Computed values

[DFT (PBEsol)] disodium hexafluorozirconate (Na2ZrF6) [#162], neutral Na interstitial (Na_{i}), 27-atom cell, from the pure elements: formation energy = 1.13 eV